First-principles data

At the HISS level, the Pt₂ZnGa₂(100) surface (space group P4/mbm, tetragonal) (13.9 Å film) (remark: doubtful: it includes the strain energy of another functional's geometry) shows a surface formation energy of 1.75 J m⁻².
According to HSE06, the CrAl₃(0001) surface (space group P6₃/mmc, hexagonal) (9.1 Å film) (remark: doubtful: it includes the strain energy of another functional's geometry) has a surface formation energy of 1.05 J m⁻².
According to BEEF-vdW, the NbRuCu(110) surface (space group I4mm, tetragonal) (6.8 Å film) (remark: doubtful: it includes the strain energy of another functional's geometry) has a surface formation energy of 2.00 J m⁻².
According to HSE12s, the MnRh₆Al₅(010) surface (space group Cmmm, orthorhombic) (12.6 Å film) (remark: doubtful: it includes the strain energy of another functional's geometry) has a surface formation energy of 2.31 J m⁻².
At the r²SCAN level, the (110) surface of Zr2ZnIn (space group Pmmm) (7.4 Å film) shows a surface formation energy of 1.52 J m⁻².
According to r²SCAN, the PtCu₈(001) surface (space group I4/mmm, tetragonal) (5.4 Å film) has a surface formation energy of 1.76 J m⁻².
At the WC level, the (110) surface of NbV4Fe5 (space group P4/mmm) (4.0 Å film) (remark: doubtful: it includes the strain energy of another functional's geometry) shows a surface formation energy of 2.81 J m⁻².
According to MACE-MPA-0 (machine-learned potential), the B₃PAsSb(010) surface (space group Cm, monoclinic) (8.5 Å film) has a surface formation energy of 0.82 J m⁻².
According to optPBE-vdW, the actinium oxychloride(100) surface (space group P4/nmm, tetragonal) (10.5 Å film) (remark: doubtful: it includes the strain energy of another functional's geometry) has a surface formation energy of 0.85 J m⁻².
At the r²SCAN level, the RhAuCuZn(110) surface (space group F4̄3m, cubic) (4.3 Å film) shows a surface formation energy of 1.45 J m⁻².
At the r²SCAN level, the (101) surface of Pd5Zn4Al (space group P4/mmm) (9.0 Å film) shows a surface formation energy of 1.69 J m⁻².
At the PET-OMAD-S (machine-learned potential) level, the ordered Rb₀.₆Li₀.₄I(010) surface (space group Immm, orthorhombic) (12.2 Å film) shows a surface formation energy of 0.10 J m⁻².
According to HSE06, the Au₃AgIn₅(100) surface (space group I4̄m2, tetragonal) (6.9 Å film) (remark: doubtful: it includes the strain energy of another functional's geometry) has a surface formation energy of 0.64 J m⁻².
According to optB86b-vdW, the Y₂CN₂O₂(112̄0) surface (space group P3̄m1, trigonal) (7.4 Å film) (remark: doubtful: it includes the strain energy of another functional's geometry) has a surface formation energy of 1.19 J m⁻².
At the PBEsol level, the BaGd₂PdO₅(101) surface (space group P4/mbm, tetragonal) (8.7 Å film) shows a surface formation energy of 1.26 J m⁻².
According to r²SCAN+D3(BJ), the (11-20) surface of Nb3VGa2C2 (space group P3m1) (4.6 Å film) (remark: doubtful: it includes the strain energy of another functional's geometry) has a surface formation energy of 2.78 J m⁻².